Computed values

MgO [Fm-3m], vacancy of Mg, in its lowest form at each charge
functional: HSEsol
remark: the supercell may bias an open shell's anisotropy; not checked against measurements
lower bound over defect orientations of the formation energy change per unit tensile biaxial strain in the (001) plane, charge -1, Fermi level at VBM: -56 meV/%
maximum dE_f/dε over defect orientations for biaxial tensile strain in the (001) plane, q = -1, EF at the VBM: -27 meV/%
minimum ∂E_form/∂ε over orientations, uniaxial tension along [110] with lateral relaxation, charge state -1, Fermi level at Ev: -26 meV/%
upper limit over orientations of the formation energy vs. tensile strain slope, uniaxial stress along [110], charge -1, Fermi energy at the valence band edge: -13 meV/%

second intermediate in the aqueous cleavage of the Si-O bond of Si-OH at a corner of the cube Si8O12, whose other corners bear H (a cluster model of SiO2) by HF with H3O⁺, 3 further explicit waters, etchant at 1 mol/L, its parts already together, associative path; at this point: adduct
functional: B3LYP-D4/C-PCM
length of the Si–O bond to the leaving group: 1.798 Å
silicon–fluorine distance in the new bond: 1.786 Å
angle between the newly bound group and the leaving group at the reaction center: 178 degrees

Si substituting for Al at the coincidence interface of Al3Sc(111) with Ti(0001), one solute atom per 0.87 nm², matched at 1:4 surface cells, rotated by 0°, Ti strained by -1.6% and -1.6%
functional: RPBE
remark: the same calculation in r2SCAN missed its lab check; an idealized interface, with no sites tried inside the Ti; a lower structure may exist; a lower, rearranged form isn't counted; the conductor would break within itself first
effect of solute on work of separation, per solute atom, Rice-Wang (positive = cohesion-enhancing, negative = embrittling), Al3Sc-side fracture surface carrying the solute: -0.06 eV

one Mn atom on free-standing monolayer 1H-MoSe2 with a vacancy of one Mo and three of its Se neighbours (cut from the upper face)
functional: rev-vdW-DF2 on r²SCAN+rVV10 geometries
remark: the same calculation in r2SCAN+rVV10 missed its lab check
E_bind at the most favourable binding site, free-atom reference, positive when bound: 4.16 eV
ΔE at the most stable site, relative to an adatom on the defect-free sheet: -3.54 eV

Hf0.25Zr0.75O2 in space group Pca2₁ (No. 29), stress-free, one quasi-random Zr24Hf8O64 cell, uniform polarization reversal with the polar and spacer layers swapping roles
functional: r2SCAN
remark: the same calculation in r2SCAN+rVV10 missed its lab check; another path to the same state is lower; real films switch at far lower fields
Ec,int from the path's maximum slope, forward direction: 13.8 MV/cm
intrinsic coercive field for backward switching, from the steepest slope of the energy path: 13.8 MV/cm

Pt in place of one Al atom in the top plane of the Al(111) surface
functional: r²SCAN+rVV10 on rescaled rev-vdW-DF2 geometries
remark: the same calculation in rev-vdW-DF2 missed its lab check on pure metals
substitution energy of Pt for Al relative to bulk Pt and bulk Al: -1.94 eV

gaseous GaHMe, name: hydrido(methyl)gallium
functional: CCSD(T)//ωB97X-D3(BJ)
remark: not checked against measurements
IP_vert: 7.42 eV
IP_ad: 6.44 eV
vertical electron affinity EA_v: 0.67 eV
adiabatic EA: 1.07 eV
VDE (anion): 1.40 eV

NiSi2 [Fm-3m], free-standing 0.93 nm thick (111) film, 9 atomic layers, both faces Si-terminated and cut 0.78 Å above the next Ni layer
functional: PBEsol on rescaled r²SCAN geometries
remark: this method missed its lab check on elements' work functions
work function Φ: 4.52 eV

(0001) face of beta-Si3N4 bearing 6.0 NH2 and 6.0 NH species per square nanometre, surface N atom (bonded to 2 H and 2 Si; donating 2 H bonds to N; 1.4 Å below the adsorbate-free surface's top heavy atom) beside the adsorbed product of the step N-MoF5* + N2H4 → N-MoF4(NHNH2)* + HF (earlier: MoF6 binds at N-H and loses F as HF), coverage 0.67 per nm²
functional: r²SCAN on r²SCAN+rVV10 geometries
remark: the product may have lower forms
Bader effective charge of nitrogen in the ground state: -1.80 e
Bader charge on N in the core-hole state, including the charge of the hole: -1.55 e

wurtzite GaN, Ge_{N}, charge 0, spin 1/2, about C1 symmetry, nucleus: Ga with 4 N at 1.93 to 1.95 Å, 5.0 Å from the atom with the most spin
functional: PBEsol on HSE06 geometries
remark: the isotropic part lacks core polarization
⁶⁹Ga isotropic hyperfine coupling: 33.5 MHz
axial hyperfine coupling constant b of ⁶⁹Ga (with A∥ = a + 2b): 3.87 MHz

N2O adsorption complex on O-terminated TiN(111), with the O overlayer continuing the N sublattice at 1 ML and one third of its atoms bonded to H, coverage 1.08 per nm², intact
functional: r²SCAN+rVV10
remark: not checked against measurements; an idealized termination; at best metastable, as a reacted form is lower in r2SCAN+rVV10
adsorbate binding energy Eb (more negative = stronger binding): -0.39 eV

the reaction SiF2(CH3)2* → SiF(CH3)2* + F* on Ru(0001)
functional: harmonic transition-state theory on optB88-vdW//rev-vdW-DF2
remark: the same calculation in rev-vdW-DF2 missed its lab check on barriers; DFT didn't follow the whole path
log10(k1/s⁻¹), forward step, T = 200 °C: 3.3
log10(k1/s⁻¹), forward step, T = 300 °C: 4.9
log10(k1/s⁻¹), forward step, T = 400 °C: 6.0
log10 of the site-normalized backward rate constant in s⁻¹ at unit coverages, 300 °C: 9.6
log10 of the reactive sticking coefficient at 300 °C: -6.8